compound, space group, system, functional, remark, mean electron effective mass [m_e], experiment
orthorhombic SrPb₄Se₄S, #71, -1% (100) biaxial strain, PBEsol, -, 0.25, -
tetragonal Mg₃ZnN₂O, #123, -, HSE06, -, 0.49, -
CsTaAs2O8, C2/m, -0.5% biaxial strain in the (010) plane, PBEsol, -, 0.96, -
tetragonal Sr₃In₂O₅Se, #123, -, r2SCAN, -, 0.23, -
β-lead monoxide, #57, -, rev-vdW-DF2, -, 0.33, -
C2N2Se3, Pnma, at 3 GPa, r2SCAN+D3(BJ), -, 0.61, -
monoclinic C₂H₁₂B₂N₂, #14, -, optB88-vdW, doubtful, 1.35, -
trigonal Li₃LaAs₂, #164, -, r2SCAN+SOC, -, 0.33, -
monoclinic LaAlTiO₅, #15, "biaxially strained by +3% in the (001) plane, cell otherwise fixed", HSE06, -, 1.07, -
triclinic C₆F₈O₄, #2, -, LDA, doubtful, 5.09, -
triclinic C₂₆H₃₄N₄, #2, at 3 GPa, SCC-DFTB+LJ (tight binding), -, 4.87, -
orthorhombic LaInZnTe₃, #63, -, BEEF-vdW, -, 0.46, -
tetragonal CsSn₂Br₅, #140, uniaxial [110] strain of +1.5%, PBEsol, doubtful, 0.40, -
tetragonal MgBePb₂P₄, #82, -, r2SCAN, doubtful, 0.22, -
rhombohedral GaSc₄N₅, #166, -, PBEsol, doubtful: the gap is so narrow that the bands may be inverted, 0.29, -
trigonal Sr₂Al₂Te₅, #164, in the Ca₂Al₂Te₅ lattice, rev-vdW-DF2, doubtful: the gap is so narrow that the bands may be inverted, 0.14, -
orthorhombic BaSr₃O₃, #44, "biaxially strained by +1% in the (001) plane, cell otherwise fixed", BEEF-vdW, -, 0.30, -
tetragonal Cd₅S₄Te, #82, -, HSE06, -, 0.15, -
orthorhombic CuS₂TaO₇, #63, -, rev-vdW-DF2, doubtful, 1.89, -
tetragonal PbLiSeF, #129, -, r2SCAN-L, -, 0.33, -
triclinic C₁₆H₁₆N₂S₄, #2, -, r2SCAN+D3(BJ)+SOC, doubtful, 3.94, -
rhombohedral TlInMnSnI₆, #146, -, r2SCAN, -, 0.43, -
AgCN, R3m, -, HSE06+D3, -, 0.66, -
tetragonal cesium lead tribromide (CsPbBr₃), #127, uniaxial [001] strain of -1%, PBEsol, -, 0.21, -
rhombohedral CsLaS₂, #166, -, TASK, -, 0.73, -
orthorhombic Cs₂CdTe₂, #72, -, PBEsol, -, 0.23, -
orthorhombic Li₂CdSiSe₄, #31, -, LDA, -, 0.20, -
InSe, C2/m, -1% biaxial strain in the (100) plane, TASK, -, 0.27, unstrained InSe (phase not stated): electron mass 0.143 m_e
monoclinic ZrSn₂S₄Se₂, #8, uniaxial [010] strain of +0.8%, LDA, -, 0.75, -
tetragonal ScAsS₄, #82, -, HSE06, doubtful: it relaxed to a cell whose proportions differ from the given one's by over 8%, 0.80, -
orthorhombic dicyanogen (C₂N₂), #61, -, vdW-DF3-opt2, -, 2.37, -
orthorhombic Ga₄CO₄, #36, in the Al₄CO₄ lattice, TPSS, -, 0.30, -